- Ba2PtGaAl2 (P4mm): DFT (r2SCAN) nearest-neighbour Pt–Al distance 2.52 Å, nearest-neighbour Ga–Al distance 2.71 Å, nearest-neighbour Ba–Ga distance 3.33 Å, nearest-neighbour Ba–Pt distance 3.45 Å
- SrLa2Co3O9 (P-1): r2SCAN+U nearest-neighbour Co–O distance 1.86 Å, nearest-neighbour La–O distance 2.43 Å, nearest-neighbour Sr–O distance 2.52 Å
- MgTi4AlN2 (P-6m2): DFT (r2SCAN) nearest-neighbour Ti–N distance 2.06 Å, nearest-neighbour Ti–Al distance 2.82 Å, nearest-neighbour spacing d(Mg–Mg) 3.01 Å
- Sr2AgSb (Amm2): r2SCAN+rVV10 nearest-neighbour Ag–Sb distance 3.01 Å, nearest-neighbour Sr–Ag distance 3.36 Å, nearest-neighbour Sr–Sb distance 3.36 Å
- C22H32N12O10Zn (P-1): r2SCAN+rVV10 nearest-neighbour Zn–O distance 2.04 Å
- La3RhNTe (P21/m): r2SCAN+rVV10 nearest-neighbour La–N distance 2.24 Å, nearest-neighbour La–Rh distance 2.68 Å, nearest-neighbour La–Te distance 3.36 Å
- KGaTe3 (P1): r2SCAN+rVV10 nearest-neighbour Ga–Te distance 2.59 Å, nearest-neighbour K–Te distance 3.55 Å
- Hf3Fe2Zn3 (P-62m): DFT (r2SCAN) nearest-neighbour Fe–Zn distance 2.60 Å, nearest-neighbour Hf–Fe distance 2.66 Å
- Ag2HgSCl2 (Cmc21): r2SCAN+rVV10 nearest-neighbour Hg–S distance 2.37 Å, nearest-neighbour Ag–S distance 2.53 Å, nearest-neighbour Ag–Cl distance 2.56 Å
- NaSrPd4 (F-43m): DFT (r2SCAN) nearest-neighbour spacing d(Pd–Pd) 2.71 Å, nearest-neighbour Na–Pd distance 3.19 Å, nearest-neighbour Sr–Pd distance 3.19 Å
- ZnGaAl2 (P4/mmm): DFT (r2SCAN) nearest-neighbour Zn–Al distance 2.76 Å, nearest-neighbour Ga–Al distance 2.85 Å
- Ca3Ni2Sn3 (C2/m): DFT (r2SCAN) nearest-neighbour Ni–Sn distance 2.52 Å, nearest-neighbour Ca–Ni distance 2.69 Å, nearest-neighbour Ca–Sn distance 3.24 Å